Ti(CH3CH(CH3)O)3 adsorbed on Si/Ti-terminated C54-TiSi2(131) (axes a < b < c)
functional: rev-vdW-DF2
d_min(Ti–Si), adsorbate Ti to surface Si: 2.61 Å
shortest bond from adsorbate Ti to surface Ti: 3.02 Å
d_min(O–Ti), adsorbate O to surface Ti: 2.00 Å
d(C–C) in the adsorbate: 1.52 Å
longest intra-adsorbate Ti-O bond length: 1.98 Å
longest intra-adsorbate C-O bond length: 1.46 Å